monoclinic Zn4MnSe5 in #8; r²SCAN; mean atoms-in-molecules (AIM) charge on Zn 0.83 e; mean atoms-in-molecules (AIM) charge on Mn 1.13 e; mean atoms-in-molecules (AIM) charge on Se -0.89 e
tetragonal IrPdIn2 in #123; r²SCAN; mean atoms-in-molecules (AIM) charge on Ir -0.95 e; mean atoms-in-molecules (AIM) charge on Pd -0.56 e; mean atoms-in-molecules (AIM) charge on In 0.75 e